First-principles data

[r²SCAN on HSE06 geometries] ferroelectric orthorhombic HfO2, defect pair of a Ti substitutional on Hf and an interstitial H atom, charge +2, spin 1/2, about C1 symmetry, nucleus: Hf with 7 O at 2.03 to 2.23 Å, 3.17 Å from the atom with the most spin (remark: hardly checked against measurements for such a metal; the electron may be partly the host's own; the isotropic part lacks core polarization): isotropic ¹⁷⁷Hf hyperfine coupling a = -6.51 MHz, axial ¹⁷⁷Hf hyperfine coupling b (A∥ = a + 2b) = -0.17 MHz